First-principles data

Within GGA-PBE, the (11-20) facet of rubidium thallium tin fluoride RbTlSnF6 (P3m1, trigonal) (9.3 Å film) is found to have an ionization energy of 7.85 eV.